Computed values

CsCNS (space group Pnma), B substituting for C, 25% B by PBE → total spin moment ms of the cell 1 Bohr magnetons, largest on-site spin moment 0.247 Bohr magnetons
K3BaSe2Cl (space group P4/mmm), neutral Cl vacancy, 28-atom cell by HSE06 (remark: doubtful) → total spin moment ms of the cell 1 Bohr magnetons
rutile-type manganese(II) fluoride, Fe incorporated on the Mn sublattice, 1 out of 8 by PBEsol+U → total spin moment ms of the cell 1 Bohr magnetons, largest on-site spin moment 4.682 Bohr magnetons
orthorhombic ScGaAlN3 (space group Imm2), neutral Ga vacancy, 30-atom simulation cell by LDA (remark: doubtful: the moment doesn't fit the electron count, so bands are partly filled on this k-mesh) → total spin moment ms of the cell 1.361 Bohr magnetons, largest on-site spin moment 0.179 Bohr magnetons
Ta2Br5Cl3 (space group Cm), neutral Li interstitial, 30-atom cell by optB88-vdW (remark: doubtful: the moment doesn't fit the electron count, so bands are partly filled on this k-mesh) → total spin moment ms of the cell 0.838 Bohr magnetons, largest on-site spin moment 0.174 Bohr magnetons
triclinic InGaO3 (space group P1), Hg incorporated on the Ga sublattice (4-fold site), 1 out of 6 by rSCAN → total spin moment ms of the cell 1 Bohr magnetons, largest on-site spin moment 0.135 Bohr magnetons
orthorhombic HfGe2SiO8 (space group Pmmm), Ga incorporated on the Ge sublattice (site 1 of 2), 1 out of 6 by PBE (remark: doubtful) → total spin moment ms of the cell 0.142 Bohr magnetons, largest on-site spin moment 0.014 Bohr magnetons
PtPdSe4 (space group P21/c), I substituting for Se (site 2 of 2), 1 in 16 by rev-vdW-DF2 (remark: doubtful: the moment doesn't fit the electron count, so bands are partly filled on this k-mesh) → total spin moment ms of the cell 0.895 Bohr magnetons, largest on-site spin moment 0.253 Bohr magnetons